Computed values

| crystal | space group | theory | result |
|---|---|---|---|
| NaRhTiO4 | Cmc21 | r²SCAN | net magnetic moment 0.00 μB per atom |
| Ti3FeCo2 | P-3m1 | r²SCAN | formation energy -0.35 eV per atom |